First-principles data

Rh (Fm-3m, #225), freestanding 0.4 nm (110) film, 3 atomic layers, 300 K, current along [1-10] by RPBE on rescaled r2SCAN geometries (remark: not checked against measurements; functionals differ widely on its moments) → G$_{ball}$/W (ΔE$_{F}$ = -0.2 eV) 9.79 G₀/nm, G$_{ball}$/W (ΔE$_{F}$ = -0.1 eV) 9.51 G₀/nm, G$_{ball}$/W (ΔE$_{F}$ = +0.1 eV) 10.1 G₀/nm, G$_{ball}$/W (ΔE$_{F}$ = +0.2 eV) 11.7 G₀/nm
Au (Fm-3m, #225), freestanding 0.48 nm (111) film, 2 atomic layers, 300 K, current along [10-1] by PBEsol + non-self-consistent spin-orbit coupling on rescaled r2SCAN geometries (remark: not checked against measurements) → Sharvin conductance per unit width 6.22 G₀/nm, ballistic Landauer conductance per cross-sectional area G/A 1.02 ×10¹⁵ S/m², area-normalized ballistic conductance relative to bulk 1.12, σ/σ$_{bulk}$ (same constant τ) 1.05
AlIr (Pm-3m, #221), freestanding 1.06 nm (110) film, 5 atomic layers, 300 K, current along [001] by RPBE on rescaled r2SCAN geometries (remark: not checked against measurements) → Sharvin conductance per unit width 10.7 G₀/nm, ballistic Landauer conductance per cross-sectional area G/A 0.777 ×10¹⁵ S/m², area-normalized ballistic conductance relative to bulk 2.25, σ/σ$_{bulk}$ (same constant τ) 1.99
MoSi$_{2}$ (I4/mmm, #139), freestanding 0.59 nm (101) film, 6 atomic layers, both faces Si-terminated and cut 0.99 Å above the next Mo layer, with 7.4 H atoms/nm² adsorbed in an ordered layer on the top face, 300 K, current along [010] by DFT (r2SCAN) (remark: not checked against measurements) → Sharvin conductance per unit width 3.18 G₀/nm, ballistic Landauer conductance per cross-sectional area G/A 0.416 ×10¹⁵ S/m², area-normalized ballistic conductance relative to bulk 3.84, σ/σ$_{bulk}$ (same constant τ) 2.65, ballistic conductance ratio G/G$_{clean}$ (same crystallographic direction) 0.639
CoSi (P213), free-standing 1.27 nm thick (111) film, 20 atomic layers, unlike faces with the top one Co-terminated and cut 0.71 Å above the next Si layer, 300 K, current along [10-1] by DFT (r2SCAN) (remark: not checked against measurements; magnetic here, unlike the bulk, perhaps spuriously; functionals differ widely on its moments) → G$_{ball}$/W (ΔE$_{F}$ = -0.2 eV) 2.41 G₀/nm, G$_{ball}$/W (ΔE$_{F}$ = -0.1 eV) 1.55 G₀/nm, G$_{ball}$/W (ΔE$_{F}$ = +0.1 eV) 1.35 G₀/nm, G$_{ball}$/W (ΔE$_{F}$ = +0.2 eV) 2.99 G₀/nm
Mo (Im-3m, #229), freestanding 0.73 nm (111) film, 8 atomic layers, with 5.8 N atoms/nm² adsorbed in an ordered layer on the top face, 300 K, current along [10-1] by PBEsol on rescaled r2SCAN geometries (remark: not checked against measurements) → G$_{ball}$/W (ΔE$_{F}$ = -0.2 eV) 5.25 G₀/nm, G$_{ball}$/W (ΔE$_{F}$ = -0.1 eV) 5.36 G₀/nm, G$_{ball}$/W (ΔE$_{F}$ = +0.1 eV) 3.56 G₀/nm, G$_{ball}$/W (ΔE$_{F}$ = +0.2 eV) 5.58 G₀/nm
Ru (P63/mmc), free-standing 0.47 nm thick (10-10) film, 4 atomic layers, both faces Ru-terminated and cut 0.78 Å above the next layer, 300 K, current along [0001] by PBEsol on rescaled r2SCAN geometries (remark: not checked against measurements) → Sharvin conductance per unit width 11.7 G₀/nm, ballistic Landauer conductance per cross-sectional area G/A 1.95 ×10¹⁵ S/m², area-normalized ballistic conductance relative to bulk 1.15, σ/σ$_{bulk}$ (same constant τ) 0.750
Ir (Fm-3m, #225), freestanding 2.32 nm (110) film, 17 atomic layers, 300 K, current along [1-10] by RPBE on rescaled r2SCAN geometries (remark: not checked against measurements) → Sharvin conductance per unit width 46.4 G₀/nm, ballistic Landauer conductance per cross-sectional area G/A 1.54 ×10¹⁵ S/m², area-normalized ballistic conductance relative to bulk 0.772, σ/σ$_{bulk}$ (same constant τ) 0.585
AlRu (Pm-3m, #221), freestanding 1.04 nm (100) film, 7 atomic layers, both faces Al-terminated, with 5.6 F atoms/nm² adsorbed in an ordered layer on the top face, 300 K, current along [010] by DFT (r2SCAN) (remark: not checked against measurements) → G$_{ball}$/W (ΔE$_{F}$ = -0.2 eV) 13.7 G₀/nm, G$_{ball}$/W (ΔE$_{F}$ = -0.1 eV) 12.9 G₀/nm, G$_{ball}$/W (ΔE$_{F}$ = +0.1 eV) 9.85 G₀/nm, G$_{ball}$/W (ΔE$_{F}$ = +0.2 eV) 8.62 G₀/nm
AlCo (Pm-3m, #221), freestanding 0.8 nm (110) film, 4 atomic layers, with 8.9 O atoms/nm² adsorbed in an ordered layer on the top face, 300 K, current along [1-10] by DFT-PBEsol (remark: not checked against measurements) → G$_{ball}$/W (ΔE$_{F}$ = -0.2 eV) 4.44 G₀/nm, G$_{ball}$/W (ΔE$_{F}$ = -0.1 eV) 4.13 G₀/nm, G$_{ball}$/W (ΔE$_{F}$ = +0.1 eV) 3.27 G₀/nm, G$_{ball}$/W (ΔE$_{F}$ = +0.2 eV) 3.24 G₀/nm
MoP (P-6m2, #187), freestanding 0.8 nm (0001) film, 5 atomic layers, both faces Mo-terminated, with 5.5 H atoms/nm² adsorbed in an ordered layer on the top face, 300 K, current along [1-100] by PBEsol on rescaled r2SCAN geometries (remark: not checked against measurements; functionals differ widely on its moments) → G$_{ball}$/W (ΔE$_{F}$ = -0.2 eV) 8.14 G₀/nm, G$_{ball}$/W (ΔE$_{F}$ = -0.1 eV) 8.59 G₀/nm, G$_{ball}$/W (ΔE$_{F}$ = +0.1 eV) 6.93 G₀/nm, G$_{ball}$/W (ΔE$_{F}$ = +0.2 eV) 6.35 G₀/nm
AsTa (I4$_{1}$md, #109), freestanding 0.67 nm (112) film, 6 atomic layers, unlike faces with the top one Ta-terminated, 300 K, current along [1-10] by DFT (r2SCAN) (remark: not checked against measurements; magnetic here, unlike the bulk, perhaps spuriously; functionals differ widely on its moments; very sensitive to the Fermi level) → Sharvin conductance per unit width 1.51 G₀/nm, ballistic Landauer conductance per cross-sectional area G/A 0.174 ×10¹⁵ S/m², area-normalized ballistic conductance relative to bulk 3.97, σ/σ$_{bulk}$ (same constant τ) 1.60, relative contribution of the majority spin channel to the total ballistic conductance 38 %